Calculated properties

Si substituting for Ga (SiGa) (12-fold site) in LaCu4Ga6 in P-6m2 (sublattice concentration 1/18) was studied in r2SCAN+SOC (remark: doubtful: it includes the strain energy of another functional's geometry), where its ΔE_sub equals 0.59 eV.
Mn substituting for Mo (MnMo) (next to 2 Cu, 8 Mo and 4 Ru) in Mo2RuCu in P4mm (sublattice concentration 1/16) was studied in PBEsol, where its ΔE_sub equals 0.40 eV.
Hg substituting for Ga (HgGa) (5-fold site) in La2ZnGa3Al4 in P-4m2 (sublattice concentration 1/12) was studied in PBEsol, where its ΔE_sub equals -0.07 eV.
Within PBEsol, Rh substituting for Mg in wolframite-type MgWO4 in P2/c (1 in 4) is found to have a ΔE_sub of 5.94 eV.
Within HSE06, Te substituting for Se (3-fold site) in LaZr4Se8 in R-3m (1 in 16) is found to have a ΔE_sub of 0.79 eV.
Bi substituting for Ta in wolframite-type GaTaO4 in P2/c (1 in 8) was studied in AM05 (remark: doubtful: it includes the strain energy of another functional's geometry), where its ΔE_sub equals 7.44 eV.
Within SOGGA11, F substituting for O (FO) (4-fold site) in Cu2ZnSiO4 in C2/m (sublattice concentration 1/16) (remark: doubtful: it includes the strain energy of another functional's geometry) is found to have a ΔE_sub of 0.70 eV.
Bi substituting for Sn (BiSn) (site 2 of 2) in BeCdSn2As4 in I-4 (sublattice concentration 1/8) was studied in HSE06 (remark: doubtful: it includes the strain energy of another functional's geometry), where its ΔE_sub equals 1.47 eV.